Formula; System; Theory; Remark; ΔEB(In 1s, initial state) with respect to the pristine-film In average [eV]; Change in the atom's initial-state In 1s binding energy on introducing the defect [eV]
amorphous InGaZnO4; "In atom (bonded to 5 O; to 6 O without the defect; 1.96 Å from the defect) at an O vacancy (charge 0; the missing O was bonded to 3 In and 1 Ga; nearest metals Ga at 1.8 Å, In at 2.0 Å, In at 2.3 Å, In at 2.6 Å and Ga at 3.6 Å)"; r2SCAN; "not checked against measurements; a learned potential made the glass; it may ionize in a larger cell; with the core hole its sign may differ"; -0.06; 0.37
a-In–Ga–Zn–O with cation ratio In:Ga:Zn = 4:2:3; "In atom (bonded to 6 O; 2.78 Å from the defect) at interstitial H (charge -1; as a hydroxyl; nearest metals In at 2.6 Å, In at 2.7 Å, In at 2.8 Å, In at 2.8 Å and Zn at 3.1 Å)"; r2SCAN; "not checked against measurements; a learned potential made the glass; it may ionize in a larger cell; metals trap two of the electrons, and in HSE06 such forms are almost never as stable as charge +1; includes a lasting rearrangement of the glass; without the cell's charged background, about 0.2 eV higher per unit of positive charge; with the core hole its sign may differ"; -0.47; -0.04